1. amorphous Ga-Zn mixed oxide with a molar Ga-to-Zn ratio of 1:1, Zn atom (bonded to 4 O; 3.90 Å from the defect) at an O vacancy (charge +2; the missing O was bonded to 2 Ga and 1 Zn; nearest metals Zn at 1.5 Å, Ga at 2.1 Å, Ga at 2.9 Å, Zn at 3.1 Å and Ga at 3.3 Å): HSE06 on r²SCAN geometries (remark: such values missed their lab check; a learned potential made the glass; includes a lasting rearrangement of the glass) ⁶⁷Zn NQCC (C_Q) 36.9 MHz
2. Au (space group Fm-3m), free-standing 0.71 nm thick (111) film, 3 atomic layers, with 6.8 F atoms/nm² adsorbed in an ordered layer on the top face: PBEsol + non-self-consistent spin-orbit coupling on rescaled r²SCAN geometries electronic density of states D(E_F) per atom of the conducting material 0.312 states/(eV atom)
3. Ge, Ni_Ge, electrically neutral: PBEsol (remark: rough, as its electronic state depends on the k-points; the host's gap nearly or wholly closes in this functional; rough, as an atom is too loosely held to be harmonic; the force constants are rough) force constant k of the Ni–Ge stretch (4 nearest Ge atoms) 7.0 eV/Å²
4. amorphous Ga-Zn mixed oxide with a molar Ga-to-Zn ratio of 5:1, Zn atom (bonded to 4 O; 3.53 Å from the defect) at an O vacancy holding two H (charge 0; as two H on metals; the missing O was bonded to 3 Ga; nearest metals Ga at 1.7 Å, Ga at 1.9 Å, Ga at 2.3 Å, Ga at 3.3 Å and Ga at 3.4 Å): r²SCAN (remark: such values missed their lab check; a learned potential made the glass) ⁶⁷Zn NQCC (C_Q) 14.1 MHz, EFG tensor asymmetry 0.66
5. amorphous SiO2 surface carrying 4.1 × 10¹⁴ OH/cm², band of the rock of CH3 bonded to C (mixed with the C-C stretch of CH2 bonded to C and Si; wag of CH2 bonded to C and Si; one mode per cell) at the reacting site after the step O-H* + O-Si(nPr)Cl2* → (O)2Si(nPr)Cl* + HCl (earlier: Si(nPr)Cl3 binds at O-H and loses Cl as HCl), supercell cross-section 1.5 nm²: r²SCAN+rVV10 (remark: one small patch, and a learned potential made the glass; the product may have lower forms) weight of the assigned motion in the band 37 %
6. a-In2O3, O atom (neighbours In at 2.09 Å (which has 6 O), In at 2.12 Å (6 O), In at 2.19 Å (5 O); 3.82 Å from the defect) at interstitial H (charge -1; as H on metal; nearest metals In at 1.9 Å, In at 2.1 Å, In at 2.9 Å, In at 3.3 Å and In at 3.4 Å): HSE06 on r²SCAN geometries (remark: such values missed their lab check; a learned potential made the glass; usually not the lowest form at this charge) ¹⁷O quadrupolar coupling constant C_Q 4.25 MHz, EFG tensor asymmetry 0.58
7. amorphous oxide with a metal composition of In:Ga:Zn = 2:1:3, Ga atom (bonded to 4 O; 3.53 Å from the defect) at an O vacancy holding one H (charge +1; as H on metal; the missing O was bonded to 1 Ga and 3 Zn; nearest metals Zn at 1.8 Å, Zn at 2.0 Å, Zn at 2.3 Å, Ga at 2.9 Å and Zn at 3.4 Å): r²SCAN (remark: such values missed their lab check; a learned potential made the glass) C_Q (e²qQ/h) of ⁷¹Ga 5.4 MHz, EFG tensor asymmetry 0.48
8. amorphous SiBCN with 8% H (modelled as Si28B24N54C8H10), reaction Si-N + CH3OH → Si-OCH3 + H-N of one molecule with one Si-N bond, at one 1.75 Å bond picked as typical, with the attacked Si bonded to 4 N, and the leaving N to 3 Si at angles of 99° and 125° to the bond: r²SCAN+rVV10 (remark: barely checked against measurements; the glass is a bond-switching model; other bonds change too; this glass's gap and easiest reactions may be those of defects; probably about 0.2 eV too low, to judge by coupled cluster on molecules; the attacked bond doesn't fully break) energy of the activated complex relative to the free gas and the bare glass 2.99 eV, energy barrier relative to the most stable pre-reaction complex at the bond 3.95 eV
9. ZnO, N_O-Ag_Zn pair, charge 0, spin 1, about C1 symmetry, nucleus: Zn with 3 O at 1.95 to 1.98 Å and 1 N at 1.98 Å, 1.98 Å from the atom with the most spin: DD-PBE0 on HSE06 geometries (remark: the ground state is unsure; the isotropic part lacks core polarization) isotropic part of the zinc-67 hyperfine coupling -10.6 MHz, axial component (A∥ − A_iso)/2 of the ⁶⁷Zn hyperfine tensor 2.13 MHz
10. Al8Mo3 (space group C2/m, No. 12), one added atom of molybdenum, on the Al sublattice, displacing the host Al, monoclinic cell with β = 101°: r²SCAN + defect scattering theory (remark: not checked against measurements; only the initial slope, as a whole at.% may add far less; may not be converged with the cell's size; less reliable, as a host atom has left its site) Tr(Δρ_0)/(3c) (c → 0) 10700 μΩ cm per at.%, dρ_0,a/dc (c → 0) 7820 μΩ cm per at.%, residual resistivity increase per at.% of defects along [010], dilute limit 14900 μΩ cm per at.%, out-of-plane (c-axis) residual resistivity per at.%, dilute limit 9520 μΩ cm per at.%
11. P adatom on Nb(110): r²SCAN+rVV10 (remark: not checked against measurements) E_ads (vs. isolated atom, negative = bound) -5.797 eV
12. one Ar atom on free-standing graphene with a divacancy, at the penetration transition state: RPBE-D3(0) on r²SCAN+rVV10 geometries (remark: bonds of the sheet break open; the top is a crossing of two spin states, not a saddle; the spin crossing may be too high) total magnetization 2 Bohr magnetons
13. amorphous In-Ga mixed oxide with a molar In-to-Ga ratio of 1:5, In atom (bonded to 6 O; 2.56 Å from the defect) at interstitial H (charge +1; as a hydroxyl; nearest metals Ga at 2.2 Å, Ga at 2.5 Å, In at 2.6 Å, Ga at 2.8 Å and Ga at 3.0 Å): HSE06 on r²SCAN geometries (remark: such values missed their lab check, which had only other elements; a learned potential made the glass) C_Q(¹¹⁵In) 70 MHz
14. monoclinic HfO2 (space group P21/c), Sn on Hf's site next to interstitial Li, charge -1: r²SCAN Hf Bader charge (mean of 2 atoms, 3.0 Å from defect centre) 2.63 e, net Bader charge of one oxygen atom located 3.0 Å from the centre of the defect -1.30 e, net Bader charge of one oxygen atom located 3.1 Å from the centre of the defect -1.34 e, net Bader charge of one oxygen atom located 3.3 Å from the centre of the defect -1.30 e, net Bader charge of one oxygen atom located 3.4 Å from the centre of the defect -1.30 e, net Bader charge of one hafnium atom located 4.1 Å from the centre of the defect 2.63 e
15. lanthanum and vanadium co-doped ZrO2, monoclinic P21/c polymorph, 3.12% and 3.12% of cation sites respectively, zero pressure, one Zr30LaVO64 SQS: HSE06 (remark: not checked against measurements) pseudocubic lattice parameter, shortest axis 5.164 Å, intermediate pseudo-cubic cell parameter 5.182 Å, longest pseudocubic lattice parameter 5.370 Å
16. reaction Ru(CH3)Cp(CO)2* → Ru(cyclo[CCHCHCHCH])(CH3)(CO)2* + H* on Ru(0001) precovered with 6.3 CH3 per nm², cell cross-section 1.59 nm^2: RPBE//rev-vdW-DF2 (remark: the layer rearranges into a higher form than its reference, and a lower one may exist; the search may have missed a lower arrangement of the layer; any barrier to entering the layer is left out) E_a,app (from the gas-phase reactant) 2.47 eV